First-principles data

At the r2SCAN+rVV10 level, neutral interstitial S in monoclinic Na5InS4 (sodium indium sulfide) [P21/m] (40-atom cell, from the pure elements) shows a formation energy of 0.6 eV.
At the DFT-PBEsol level, the neutral Mo vacancy (next to 6 Mo and 2 Ti) in tetragonal intermetallic TiMo8 [I4/mmm] (27-atom cell) shows a density of states within about 0.4 eV of the Fermi level of 0.722 states/eV per atom.